Computed values

Calculations on ZrV2WN2 (space group P4mm) with r2SCAN+SOC yield a mean density of states in a window of roughly ±0.4 eV centred on EF of 0.505 states/eV per atom. Calculations on Sc8SnSi3N2 (space group Amm2, no. 38) with r2SCAN meta-GGA yield a V/N of 18.6 Å³ per atom. With GGA-PBEsol, we obtain for Mn4Pt2Pd2CoNi3 (space group I4mm, no. 107) (in the Mn4Fe2Pd2CoNi3 lattice) a mean density of states in a window of roughly ±0.4 eV centred on EF of 1.108 states/eV per atom, a spin polarization near the Fermi level of -2.38 % and a maximum spin magnetic moment on a single atom of 3.517 Bohr magnetons. Calculations on MgNi2O5 (space group Cmcm, no. 63) (opposite spins on successive (110) layers) with r2SCAN meta-GGA yield a V/N of 12.7 Å³ per atom. With rVV10, we obtain for CS2 (space group Cmce, no. 64) a calculated smallest direct gap of 2.665 eV. Calculations on MnCo15 (space group Pm-3m, no. 221) with GGA-PBEsol yield a magnetic moment per atom of 1.80 μB per atom. With revTPSS, we obtain for SrCa2CuSi2O8 (space group P-3m1, no. 164) a calculated Eg of 0.00 eV. With r2SCAN meta-GGA, we obtain for SnZn4Se5 (space group I4/mmm, no. 139) a mean density of states in a window of roughly ±0.2 eV centred on EF of 0.178 states/eV per atom. Calculations on Ag9Cu (space group C2/m) with PET-OMat-S (machine-learned potential) yield a formation energy of 0.03 eV atom⁻¹. With SevenNet-0 (machine-learned potential), we obtain for MgTi2C (space group R-3m, no. 166) a V/N of 15.5 Å³ per atom. With GGA-PBEsol, we obtain for AgCu4Sn (space group F-43m, no. 216) a formation energy of 0.01 eV atom⁻¹. Calculations on CrV2CN2 (space group Fmmm, no. 69) (-0.5% (001) biaxial strain) with MACE-MPA-0 (machine-learned potential) yield a strain energy per atom of 0.902 meV atom⁻¹ and a ⟨σ∥⟩ (tension positive) of -3.392 GPa. Calculations on Zr3Ni4Ge4 (space group Immm, no. 71) (-2.4% (001) biaxial strain) with r2SCAN meta-GGA yield a mean density of states in a window of roughly ±0.4 eV centred on EF of 0.412 states/eV per atom, a strain energy per atom of 19.40 meV atom⁻¹ and a ⟨σ∥⟩ (tension positive) of -8.761 GPa. With r2SCAN+SOC, we obtain for CrOF2 (space group P4/mmm, no. 123) (remark: not the ground state) a magnetic moment per atom of 0.50 μB per atom. Calculations on Mg2Pb5Se2Te5 (space group R3m, no. 160) with PET-OMat-S (machine-learned potential) yield a V/N of 40.7 Å³ per atom. Calculations on TaMnPd6 (space group P-6m2, no. 187) with HSEsol yield a magnetic moment per atom of 0.57 μB per atom. Calculations on RbKC2 (space group P-1, no. 2) with GGA-PBEsol yield a V/N of 26.4 Å³ per atom. With HSE06 hybrid DFT, we obtain for YBO2Se (space group Cmc21) a conduction-band effective mass of 1.52 m_e. With GGA-PBEsol, we obtain for TiGeO4 (space group Cmmm, no. 65) (in the ZrGeO4 lattice) a minimum optical phonon frequency ω_min at the Γ point (imaginary modes negative) of -170.2 cm⁻¹. With GGA-PBEsol, we obtain for Lu3PtAu2 (space group P4/mmm) a V/N of 20.5 Å³ per atom. Calculations on Mo2Se (space group P-3m1, no. 164) with r2SCAN+rVV10 yield a mass density of 9.104 g/cm³, a mean nearest-neighbour distance of 2.563 Å, a lattice parameter a of 3.094 Å, a cell length c of 17.88 Å and a Mo-site bond distance averaged over the first neighbor shell of 2.645 Å. With HISS, we obtain for NbCo6Cu5 (space group Cmmm) (remark: doubtful: it relaxed to a cell whose proportions differ from the given one's by over 8%) a calculated Eg of 0.00 eV. With r2SCAN meta-GGA, we obtain for Pt2In (space group P63/mmc, no. 194) (-2% (0001) biaxial strain) a calculated Eg of 0.00 eV. Calculations on wurtzite MgTe (space group P63mc) with HSE03 yield a conduction-band effective mass of 0.18 m_e. Calculations on CaSc2O4 (space group Fd-3m, no. 227) with r2SCAN meta-GGA yield a formation energy of -3.68 eV atom⁻¹. With HSE06 hybrid DFT, we obtain for V4HgO10 (space group Amm2, no. 38) (in the V4ZnO10 lattice) a maximum spin magnetic moment on a single atom of 0.759 Bohr magnetons. With r2SCAN meta-GGA, we obtain for TiRu3Al5 (space group Imm2) (at 2.5 GPa) a mean density of states in a window of roughly ±0.2 eV centred on EF of 0.395 states/eV per atom. With GGA-PBEsol, we obtain for Fe2PtAu3Ir2 (space group Pmmm) (+1.6% biaxial strain in the (010) plane) a longest center-to-vertex distance in the Au coordination polyhedron of 2.806 Å and an ε⊥ (normal to the (010) plane) of -2.098 %. Calculations on Ca2MgO3 (space group P-3m1, no. 164) with DD-PBE0 yield a calculated Eg of 6.66 eV. Calculations on Mn3Al2B2 (space group Cmmm, no. 65) (spin-restricted) with HSE06 hybrid DFT yield a calculated Eg of 0.00 eV. With PBEsol+DMFT, we obtain for MoMn3Te4 (space group P-43m, no. 215) a largest long-lived d-shell local moment in the paramagnetic state of 3.798 Bohr magnetons and a largest instantaneous d-electron local moment of 3.900 Bohr magnetons. With r2SCAN meta-GGA, we obtain for Ba2ScFeO6 (space group P4/mmm, no. 123) (ordered P4/mmm structure with 67% unlike-atom pairs) a V/N of 13.1 Å³ per atom.